MnIr (101) (P4/mmm)/MgSe (100) (Fm-3m) by r2SCAN+rVV10 with HSE06 band edges (remark: this method failed a lab check: a barrier's change between two metals on one substrate) → n-type SBH 0.401 eV, p-type SBH 2.14 eV
LiC (112) (Immm)/Ga$_{2}$O$_{3}$ (100) (C2/m) heterostructure by r2SCAN+rVV10 with HSE06 band edges → E$_{v}$(LiC) - E$_{v}$(Ga$_{2}$O$_{3}$) 0.618 eV, E$_{c}$(LiC) - E$_{c}$(Ga$_{2}$O$_{3}$) 1.09 eV
P-3m1 CaZn2As2(0001) on P21 HfZrO4(001) [ferroelectric hafnia (100)] by r2SCAN+rVV10 with HSE06 band edges → E$_{v}$(CaZn$_{2}$As$_{2}$) - E$_{v}$(HfZrO$_{4}$) 4.40 eV, E$_{c}$(CaZn$_{2}$As$_{2}$) - E$_{c}$(HfZrO$_{4}$) -0.103 eV
C2/m CuAl(10-1) on R-3m RbLuS2(0001), fit 2 by r2SCAN+rVV10 → minimum distance across the interface d$_{min}$ 3.65 angstrom, interface dipole potential step ΔV 2.90 eV